Calculated properties

Ti3BTe (P21/m, monoclinic) by r2SCAN → lightness (L*) 76, color coordinate a* 1, CIELAB b* 1, CIELAB chroma C* 1
TiCr2Rb2Se6 (C2/m, monoclinic) by r²SCAN+rVV10 → m*_DOS (electrons) 4.7 m0, N_c at 300 K 2.5e+20 cm⁻³, energy difference from the first conduction band to the next with the same spin 0.01 eV, separation between E_c↑ and E_c↓ 0.04 eV, m_h* 0.98 m0, valence-band density-of-states effective mass 1.5 m0
Sc4NiRu3 (P4/mmm) by r2SCAN → nearest-neighbour bond length d(Sc–Ru) 2.75 Å, nearest-neighbour bond length d(Sc–Ni) 2.76 Å
AuPdNiSc (I-4m2, tetragonal) by r2SCAN → Ni NQCC (absolute value) 16.6 MHz, highest pure quadrupole resonance frequency of nickel 8.31 MHz, principal EFG component V_zz at the Pd site 6.70 ×10²¹ V/m², asymmetry parameter of the electric field gradient at Pd 0.00, Pd NQCC (absolute value) 107 MHz, highest pure quadrupole resonance frequency of palladium 32.1 MHz
Ga3Cu2Ca3 (Cmcm, orthorhombic) by r2SCAN → reflectivity (450 nm) 55 %, reflectivity (550 nm) 62 %, reflectivity (633 nm) 61 %, reflectivity (650 nm) 61 %
Y4ZrZn5 (P4/mmm) by r2SCAN → density of electronic states at ε_F 0.76 per eV per atom
PdY2 (Pnma, orthorhombic) by r2SCAN → Bader partial charge averaged over Y sites 1.38 e, Bader partial charge averaged over Pd sites -2.77 e
Zn2TiSc (Fm-3m, cubic) by r2SCAN → ΔE_f -0.3 eV per atom
Ag7Rh (Fm-3m, cubic) by r2SCAN → lightness (L*) 90, color coordinate a* -1, CIELAB b* 4, CIELAB chroma C* 4
La3GaSe6 (Cmc21) by r²SCAN+rVV10 → VB1–VB2 splitting 0.01 eV
Bi2IrMg6 (P-62m, hexagonal) by r2SCAN → bare plasma frequency ω_pl 4.30 eV, root mean square (RMS) electron velocity on the Fermi surface 5.91 ×10⁵ m/s, ρ_0λ product 16.9 ×10⁻¹⁶ Ω m², smallest intraband plasma frequency 4.02 eV, ω_p,max 4.81 eV, ρ_0λ along the best axis 13.9 ×10⁻¹⁶ Ω m²
Nb2TiZnO8 (P2, monoclinic) by r2SCAN → calculated energy gap 3.0 eV
AgIrTi4 (P4/mmm, tetragonal) by r2SCAN → ⟨ε_2^inter⟩ (800–2500 nm) 40
GaInAu6Ba2 (C2/m, monoclinic) by r2SCAN → n(Ba 5p) per atom summed over filled states 6.0, Ba 5p-band center vs. E_F (occupied states) -14.13 eV, n(Au 5d) per atom summed over filled states 9.7, Au 5d-band center vs. E_F (occupied states) -4.56 eV, n(In 5s) per atom summed over filled states 1.4, In 5s-band center vs. E_F (occupied states) -6.16 eV
FeCo3La4O12 (P-1, triclinic) by r²SCAN+U → n(Fe 3d) per atom summed over filled states 5.6, occupied Fe 3d band center relative to the valence band maximum -5.72 eV, n(O 2p) per atom summed over filled states 4.9, occupied O 2p band center relative to the valence band maximum -2.64 eV
Na4ZnU3N8 (R-3m) by r2SCAN → VB1–VB2 splitting 0.35 eV